crystal; symmetry; system; method; remark; result
PtSSe; -; sheet, +2% biaxial strain in its plane; LDA+SOC; doubtful; IP 6.36 eV
Pb₂TiSnO₆; No. 38; -; MS2; doubtful; hole conductivity effective mass (directional harmonic mean) 0.679 mₑ